Computed values

amorphous SiO2 with 4.1 OH per nm², carrying the product of O-H* + MoO2Br2 → O-MoO2Br* + HBr, reaction MoO2Br* + H2 → MoHO2* + HBr, 1.45 nm² cell, gas at 10 Pa by transition-state theory on optB88-vdW//r²SCAN+rVV10 (remark: not checked against measurements; one patch of a glass that a learned potential made; the reference surface relaxed to a lower form; the slab has a lower form) → Arrhenius activation energy for desorption of the gaseous product at 250 °C 0.26 eV, log10 k_des (k_des in s⁻¹) for the gaseous product at 250 °C 12.6